Simulation summary

Mg3Cu4Al7 (C2/m, no. 12) by DFT-r2SCAN -> interband contribution to ε_2 at 3 eV 13, interband contribution to ε_2 at 5 eV 3.6
La2CuIn7 (P4mm, no. 99) by DFT-r2SCAN -> interband contribution to ε_2 at 0.5 eV 77, interband contribution to ε_2 at 0.75 eV 61, interband contribution to ε_2 at 1 eV 52, interband contribution to ε_2 at 1.25 eV 38, interband contribution to ε_2 at 1.5 eV 30, interband contribution to ε_2 at 2 eV 27
LaZrAs2 (R-3m) by DFT-r2SCAN -> interband contribution to ε_2 at 3 eV 10, interband contribution to ε_2 at 5 eV 10
TaCoAu (I4mm, no. 107) by DFT-r2SCAN -> interband contribution to ε_2 at 3 eV 26, interband contribution to ε_2 at 5 eV 11
Ca2LaAg4 (Immm, no. 71) by DFT-r2SCAN -> interband contribution to ε_2 at 3 eV 3.6, interband contribution to ε_2 at 5 eV 4.4
ZrTaNb (Imma, no. 74) by DFT-r2SCAN -> interband contribution to ε_2 at 0.5 eV 106, interband contribution to ε_2 at 0.75 eV 44, interband contribution to ε_2 at 1 eV 37, interband contribution to ε_2 at 1.25 eV 34, interband contribution to ε_2 at 1.5 eV 29, interband contribution to ε_2 at 2 eV 30
B19 WIr by DFT-r2SCAN -> interband contribution to ε_2 at 0.5 eV 17, interband contribution to ε_2 at 0.75 eV 16, interband contribution to ε_2 at 1 eV 19, interband contribution to ε_2 at 1.25 eV 21, interband contribution to ε_2 at 1.5 eV 21, interband contribution to ε_2 at 2 eV 18
CaYPd2In4 (Amm2, no. 38) by DFT-r2SCAN -> interband contribution to ε_2 at 3 eV 11, interband contribution to ε_2 at 5 eV 5.8
ZrTa2B6 (P6/mmm, no. 191) by DFT-r2SCAN -> interband contribution to ε_2 at 0.5 eV 58, interband contribution to ε_2 at 0.75 eV 36, interband contribution to ε_2 at 1 eV 24, interband contribution to ε_2 at 1.25 eV 20, interband contribution to ε_2 at 1.5 eV 17, interband contribution to ε_2 at 2 eV 14
NdIr3B2 (P6/mmm) by DFT-r2SCAN -> interband contribution to ε_2 at 3 eV 17, interband contribution to ε_2 at 5 eV 11
Y6FeAl2 (P-62m, no. 189) by DFT-r2SCAN -> interband contribution to ε_2 at 3 eV 9.7, interband contribution to ε_2 at 5 eV 5.9
Ba3Zr2S6 (R-3c, no. 167) by r2SCAN+rVV10 -> interband contribution to ε_2 at 3 eV 1.7, interband contribution to ε_2 at 5 eV 5.3